Calculated properties

r2SCAN meta-GGA run on NaNb8O14 [Pbam, #55] finished: crystallographic density Dx = 5.84 g/cm³, energy above the convex hull of competing phases = 24 meV atom⁻¹, atomisation energy per atom = 6.66 eV per atom, total DOS at the Fermi energy = 0.17 per eV per atom
r²SCAN+rVV10 run on Hg3Cd8TcTe8Se4 [Cm] finished: crystallographic density Dx = 6.26 g/cm³, energy above the convex hull of competing phases = 124 meV atom⁻¹, atomisation energy per atom = 2.44 eV per atom
r²SCAN+rVV10 run on LiVIr2 [Fm-3m] finished: crystallographic density Dx = 14.56 g/cm³, energy above the convex hull of competing phases = -88 meV atom⁻¹, atomisation energy per atom = 5.97 eV per atom, total DOS at the Fermi energy = 0.10 per eV per atom
r2SCAN meta-GGA run on MnAg3Au2 [C2/m] finished: crystallographic density Dx = 12.50 g/cm³, energy above the convex hull of competing phases = 47 meV atom⁻¹, atomisation energy per atom = 3.21 eV per atom, total DOS at the Fermi energy = 0.29 per eV per atom
r²SCAN+rVV10 run on AgTaMoS4 [P2/m] finished: crystallographic density Dx = 6.62 g/cm³, energy above the convex hull of competing phases = 15 meV atom⁻¹, atomisation energy per atom = 5.19 eV per atom
DFT (PBEsol) run on Ni2AlSn2 [P-3m1, #164] finished: crystallographic density Dx = 7.69 g/cm³, energy above the convex hull of competing phases = 151 meV atom⁻¹, total DOS at the Fermi energy = 0.60 per eV per atom
r²SCAN+rVV10 run on In9Se8 [P63/mmc], no spin finished: crystallographic density Dx = 5.19 g/cm³, atomisation energy per atom = 3.21 eV per atom, total DOS at the Fermi energy = 0.272 per eV per atom
r²SCAN+rVV10 run on In13N8 [R3m, #160] finished: crystallographic density Dx = 6.95 g/cm³, energy above the convex hull of competing phases = 33 meV atom⁻¹, atomisation energy per atom = 3.55 eV per atom, total DOS at the Fermi energy = 0.11 per eV per atom
r2SCAN meta-GGA run on ordered LiMg0.4Cd0.4Zn0.2TeBr [Pmn2_1, #31] finished: crystallographic density Dx = 3.94 g/cm³, energy above the convex hull of competing phases = 28 meV atom⁻¹, atomisation energy per atom = 2.87 eV per atom
r2SCAN meta-GGA run on Mo26Sb [Im-3m, #229] finished: crystallographic density Dx = 10.20 g/cm³, energy above the convex hull of competing phases = 22 meV atom⁻¹, atomisation energy per atom = 5.49 eV per atom, total DOS at the Fermi energy = 0.54 per eV per atom
vdW-DF3-opt2 run on Bi2Se3 [P-31c] finished: crystallographic density Dx = 7.19 g/cm³, energy above the convex hull of competing phases = 17 meV atom⁻¹ [experiment: Bi2Se3 (trigonal, R-3m): density 7.4 g/cm³]
r2SCAN meta-GGA run on Ag15Hg2Al15O32 [Cm, #8] finished: crystallographic density Dx = 6.74 g/cm³, energy above the convex hull of competing phases = 40 meV atom⁻¹, atomisation energy per atom = 4.98 eV per atom
r2SCAN meta-GGA run on YZrPd2 [Amm2, #38] finished: crystallographic density Dx = 7.97 g/cm³, energy above the convex hull of competing phases = 40 meV atom⁻¹, atomisation energy per atom = 5.26 eV per atom, total DOS at the Fermi energy = 0.65 per eV per atom
r²SCAN+rVV10 run on La4Pd2ThTe8 [I-4, #82] finished: crystallographic density Dx = 7.18 g/cm³, energy above the convex hull of competing phases = 28 meV atom⁻¹, atomisation energy per atom = 5.03 eV per atom
r²SCAN+rVV10 run on AcBiO2Te [I4mm, #107] finished: crystallographic density Dx = 8.93 g/cm³, atomisation energy per atom = 5.03 eV per atom
r²SCAN+rVV10 run on AgGa6Br6Cl5 [P1] finished: crystallographic density Dx = 3.92 g/cm³, energy above the convex hull of competing phases = 57 meV atom⁻¹, atomisation energy per atom = 2.92 eV per atom
r2SCAN meta-GGA run on ordered Zr2W0.5Mo0.5CN [Pmma, #51] finished: crystallographic density Dx = 8.67 g/cm³, energy above the convex hull of competing phases = 23 meV atom⁻¹, atomisation energy per atom = 7.32 eV per atom, total DOS at the Fermi energy = 0.27 per eV per atom
r2SCAN meta-GGA run on CdZn2Sn3O9 [P3c1, #158] finished: crystallographic density Dx = 7.06 g/cm³, energy above the convex hull of competing phases = 42 meV atom⁻¹, atomisation energy per atom = 4.31 eV per atom
r2SCAN meta-GGA run on Sc5GeS5 [C2/m] finished: crystallographic density Dx = 3.48 g/cm³, energy above the convex hull of competing phases = 6 meV atom⁻¹, atomisation energy per atom = 5.50 eV per atom, total DOS at the Fermi energy = 0.21 per eV per atom
r²SCAN+U run on Cu2NiMn3O8 [P4_332, #212] finished: crystallographic density Dx = 5.59 g/cm³, energy above the convex hull of competing phases = 2 meV atom⁻¹
r²SCAN0 run on Ba31YO31N [C2/m] finished: crystallographic density Dx = 6.04 g/cm³, energy above the convex hull of competing phases = 23 meV atom⁻¹
r²SCAN+rVV10 run on Ba2La5MgGa12 [R-3m, #166] finished: crystallographic density Dx = 5.72 g/cm³, energy above the convex hull of competing phases = 39 meV atom⁻¹, atomisation energy per atom = 3.87 eV per atom, total DOS at the Fermi energy = 0.56 per eV per atom
r2SCAN meta-GGA run on RhIr2 [Immm], no spin finished: crystallographic density Dx = 19.24 g/cm³, atomisation energy per atom = 6.59 eV per atom, total DOS at the Fermi energy = 0.917 per eV per atom
r²SCAN+rVV10 run on CaHf8Sn7S24 [Pm, #6] finished: crystallographic density Dx = 5.47 g/cm³, energy above the convex hull of competing phases = 11 meV atom⁻¹, atomisation energy per atom = 5.23 eV per atom
r2SCAN meta-GGA run on Hf2ZrSn2N2 [P6_3/mmc, #194] finished: crystallographic density Dx = 10.17 g/cm³, energy above the convex hull of competing phases = 196 meV atom⁻¹, atomisation energy per atom = 6.02 eV per atom, total DOS at the Fermi energy = 0.39 per eV per atom
r2SCAN meta-GGA run on SrHf7N8 [Fm-3m, #225] finished: crystallographic density Dx = 12.38 g/cm³, energy above the convex hull of competing phases = 103 meV atom⁻¹, atomisation energy per atom = 7.03 eV per atom, total DOS at the Fermi energy = 0.27 per eV per atom
r2SCAN meta-GGA run on LuAl26B54 [P6/mmm, #191] finished: crystallographic density Dx = 3.50 g/cm³, energy above the convex hull of competing phases = 35 meV atom⁻¹, atomisation energy per atom = 5.40 eV per atom, total DOS at the Fermi energy = 0.12 per eV per atom
r²SCAN+rVV10 run on CuMg4O5 [I4/m, #87] finished: crystallographic density Dx = 4.31 g/cm³, energy above the convex hull of competing phases = 44 meV atom⁻¹, atomisation energy per atom = 5.10 eV per atom
r2SCAN meta-GGA run on Re27N8 [P-6m2, #187], NM calculation finished: crystallographic density Dx = 19.51 g/cm³, atomisation energy per atom = 6.99 eV per atom, total DOS at the Fermi energy = 0.457 per eV per atom
r2SCAN meta-GGA run on Sr2Sc2GeO3 [P4/nmm, #129] finished: crystallographic density Dx = 4.42 g/cm³, energy above the convex hull of competing phases = 166 meV atom⁻¹, atomisation energy per atom = 5.51 eV per atom, total DOS at the Fermi energy = 0.20 per eV per atom
r²SCAN+D4 run on alpha-bismuth telluride finished: crystallographic density Dx = 7.50 g/cm³, energy above the convex hull of competing phases = -64 meV atom⁻¹ [experiment: density 7.862 g/cm³ (tellurobismuthite, Bi2Te2S type, 298 K, X-ray diffraction)]
revTPSS run on Ti2BN [Pmmm] finished: crystallographic density Dx = 5.01 g/cm³, total DOS at the Fermi energy = 0.39 per eV per atom